DFT results

DFT-PBE run on GaIn4Sb5 (R3m), at p = 1.5 GPa finished: volumetric strain = -3.568 %
PET-OMat-S (machine-learned potential) run on AlGaAsSb (R3m) finished: bulk modulus K = 53 GPa
DFT-PBE run on SnSi4Ge5 (Cm), +2.4% biaxial strain in the (010) plane finished: V/N = 24.3 Å³/atom
WC run on TiVO4 (I-4m2), started as F222 finished: density of electronic states g(E) within roughly 0.2 eV on either side of the Fermi level = 0.546 states/eV per atom, spin polarization P close to the Fermi level = 93.44 %, maximum site-projected spin moment = 0.943 μ_B
DFT-PBE run on AgAu (Pm-3m) finished: density of electronic states g(E) within roughly 0.2 eV on either side of the Fermi level = 0.288 states/eV per atom, total energy with respect to the CuPt structure type = 29.74 meV per atom
DFT-PBEsol run on RuPbO3 (I4/mcm) finished: magnetization M = 0.26 μ_B/atom
HSE06@PBE run on Al3P2As (Imm2), +1% [001] uniaxial strain finished: calculated minimum direct energy gap = 2.279 eV
DFT (LDA) run on SnTi2TaSe8 (P2/m) (remark: doubtful: it includes the strain energy of another functional's geometry) finished: formation energy from the elements = -0.84 eV/atom
DFT-PBE run on ZrHfCN (R3m), biaxially strained by +2% in the (0001) plane finished: calculated band gap = 0.00 eV
DFT-PBE run on Zr2PbBaO6 (Pm) finished: V/N = 15.1 Å³/atom
DFT-PBEsol run on Ni2Pt2SiGe3 (Pm), biaxially strained by +3% in the (010) plane finished: density of electronic states g(E) within roughly 0.2 eV on either side of the Fermi level = 0.319 states/eV per atom, strain energy per atom = 13.97 meV per atom, mean in-plane stress σ∥ (positive = tensile) = 4.766 GPa
DFT-PBE run on hexagonal close-packed Ti, biaxially strained by +1.5% in the (0001) plane (remark: without LO-TO splitting) finished: top zone-centre optical mode = 192 cm^-1